DFT results

1. a-In-Ga-O (cation ratio In:Ga = 1:5), Ga atom (neighbours O at 1.90, 1.92, 1.97, 1.99 and 2.03 Å; nearest metal Ga at 2.85 Å; 4.62 Å from the defect) at interstitial H (charge 0; as unbonded H; nearest metals Ga at 2.2 Å, Ga at 2.9 Å, Ga at 3.0 Å, Ga at 3.1 Å and Ga at 3.1 Å): r2SCAN (remark: a learned potential made the glass; this form is never the stable one in HSE06) l = 0 component of the spin population in the atom's PAW augmentation sphere 0.001 electrons, p-orbital spin population in the atom's PAW sphere 0.002 electrons, net spin of d character in the atom's projector augmented-wave sphere 0.001 electrons
2. amorphous InGaZnO4 of low density (5.24 g/cm³), Zn atom (neighbours O at 1.90, 1.99 and 2.12 Å; nearest metal In at 2.96 Å; 2.27 Å from the defect) at an O vacancy (charge +1; the missing O was bonded to 1 In and 3 Zn; nearest metals In at 1.9 Å, Zn at 2.3 Å, Zn at 2.3 Å, Zn at 2.5 Å and Ga at 3.8 Å): HSE06 on r²SCAN geometries (remark: a learned potential made the glass; this form is never the stable one in HSE06) l = 0 component of the spin population in the atom's PAW augmentation sphere 0.023 electrons, p-orbital spin population in the atom's PAW sphere 0.016 electrons, net spin of d character in the atom's projector augmented-wave sphere 0.011 electrons